First-principles data

Q: What does one-shot HSE06 on r²SCAN+rVV10 orbitals and geometries give for a free-standing (010) film of 4 cation layers cut from polar orthorhombic (Pca21) Hf0.5Zr0.5O2 (polar axis c, Hf and Zr in alternate planes, with 2 H2O taken up on each face per 27 Å² cell) (remark: this method missed its lab check; sensitive to the arrangement of H; the k-mesh can miss a band edge)?
A: The ionisation energy I from bulk E_v (mean of top and bottom faces) is 7.75 eV.

Q: What does one-shot HSE06 on r²SCAN+rVV10 orbitals and geometries give for a free-standing (101) film of 8 cation layers cut from polar orthorhombic (Pca21) HfO2 (polar axis c, with 1 H2O taken up on each face and 1 × (H⁺ taken off on the positive face and H⁺ added on the negative face) per 36 Å² cell) (remark: not checked against measurements; sensitive to the arrangement of H; the k-mesh can miss a band edge)?
A: The ionization potential (IP) on the positive-polarization side is 7.06 eV, the E_vac − E_VBM at the negative polar surface is 7.32 eV, the EA (positive polar face) is 1.27 eV, the P− surface electron affinity is 1.53 eV and the theoretical band gap (counting any surface states) is 5.80 eV.

Task: estimate the r²SCAN+rVV10 result for a slab model of the monoclinic ZrO2 (100) surface (P21/c, free-standing, 6 cation layers) (double-sided HCl adsorption, 2 per side per 28 Å² cell) (remark: the same calculation in HSE06 missed its lab check; sensitive to the arrangement of H; the k-mesh can miss a band edge).
Answer: ionisation energy I from bulk E_v (mean of top and bottom faces) 8.64 eV

Task: estimate the r²SCAN+rVV10 result for a substrate-free ultrathin film of anatase-type TiO2 (parent space group I41/amd, (101) orientation, 4 cation layers) (+2% in-plane biaxial strain, unpassivated) (remark: not checked against measurements; the k-mesh can miss a band edge).
Answer: ionisation energy I (mean of top and bottom faces) 7.75 eV, EA (average of both surfaces) 5.07 eV and theoretical band gap (counting any surface states) 2.68 eV